First-principles data

When the reaction O-[C3H9Si]* + CoCp2 → O-Co(C5H5)* + [C3H9Si]C5H5 (CoCp2 = bis(cyclopentadienyl)cobalt) at a full inhibitor layer of (dimethylamino)trimethylsilane (bound by SiMe3(NMe2) + H* → SiC3H9* + C2H7N; 0.7 per nm²) on methylated amorphous SiO2 with 2.8 Si-CH3/nm² and 1.4 OH/nm² (model of SiOCH) (1.45 nm² supercell, gas pressure 10 Pa) is calculated with transition-state theory on optB88-vdW//r2SCAN+rVV10 (remark: not checked against measurements; a higher saddle may lie on the way; from a constrained structure, not a true saddle; its electronic state is in doubt; one patch of a glass that a learned potential made; the slab may have a lower form; with estimated vibrations), the log10 of the net rate per site in s⁻¹, ignoring competing reactions (150 °C) is -24.3, the log10 of the net rate per site in s⁻¹, ignoring competing reactions (250 °C) is -19.7 and the log10 of the net rate per site in s⁻¹, ignoring competing reactions (350 °C) is -16.5. When the reaction [C5H7O2]* + Hf(OiPr)4 → OiPr* + [C5H7O2]Hf(OiPr)3 (Hf(OiPr)4 = tetraisopropoxohafnium) at a full inhibitor layer of acetylacetone (enol) (bound by Hacac + NH2* → C5H7O2* + NH3; 3.4 per nm²) on amorphous Si3N4 with 4.3×10¹⁴ cm⁻² NH2 and 4.3×10¹⁴ cm⁻² NH (1.16 nm² supercell, gas pressure 10 Pa) is calculated with transition-state theory on HSE06-D3(BJ)//r2SCAN+rVV10 (remark: not checked against measurements; crowded by its periodic images; from a constrained structure, not a true saddle; its edge-sharing tetrahedra may be unusually reactive; one patch of a glass that a learned potential made; the final products' energy is unknown; the slab has a lower form; with estimated vibrations), the log10 of the net rate per site in s⁻¹, ignoring competing reactions (150 °C) is -62.4, the log10 of the net rate per site in s⁻¹, ignoring competing reactions (250 °C) is -51.6 and the log10 of the net rate per site in s⁻¹, ignoring competing reactions (350 °C) is -44.3. When the reaction [C6H13S]* + HfCl4 → Cl* + [C6H13S]HfCl3 at a full inhibitor layer of hexanethiol (bound by HexSH + OH* → C6H13S* + H2O; 4.2 per nm²), less one molecule per cell, on a-HfO2 slab with 6.7 surface OH per nm² (1.19 nm² supercell, gas pressure 10 Pa) is calculated with transition-state theory on rev-vdW-DF2//r2SCAN+rVV10 (remark: not checked against measurements; a lower path may exist; from a constrained structure, not a true saddle; in the adsorbed product the ligand only bridges to the surface; one patch of a glass that a learned potential made; the products lie above the transition state; the separated products may be too high; the top may be a constrained point on the way into the layer; with estimated vibrations), the log10 of the net rate per site in s⁻¹, ignoring competing reactions (150 °C) is -1.3, the log10 of the net rate per site in s⁻¹, ignoring competing reactions (250 °C) is 1.3 and the log10 of the net rate per site in s⁻¹, ignoring competing reactions (350 °C) is 1.3. When the reaction [C6H13S]* + RuO4 → [C6H13S]ORuO3* at a full inhibitor layer of hexanethiol (bound by HexSH → C6H13S* + ½ H2; 5.7 per nm²) on bare Ru(0001) (1.57 nm² cell, gas at 10 Pa) is calculated with transition-state theory on r2SCAN+rVV10 (remark: not checked against measurements; each molecule is taken to wait as the bound ion; from a constrained structure, not a true saddle; the adsorbed precursor is ionized, so this holds only at about one per cell; the top may be a constrained point on the way into the layer; with estimated vibrations), the log10 of the net rate per site in s⁻¹, ignoring competing reactions (150 °C) is 3.8, the log10 of the net rate per site in s⁻¹, ignoring competing reactions (250 °C) is 3.9 and the log10 of the net rate per site in s⁻¹, ignoring competing reactions (350 °C) is 3.1.